{"formula": "amorphous SiO2 of low density", "case": "one H2O molecule, at one cell's bottleneck, in a ring of 9 Si and 9 O atoms, centred 2.33 Å from the nearest atom of the undisturbed glass, closest contact H to O 1.86 Å", "xc": "r2SCAN+rVV10", "remark": "the glass is a bond-switching model", "hop length [Å]": 3.1, "max. net displacement of a matrix atom in the diffusion jump [Å]": 0.4, "single-jump Ea from the less stable side (coarser settings) [eV]": 0.32, "energy barrier for that single jump from its lower-energy side at coarser settings [eV]": 0.41}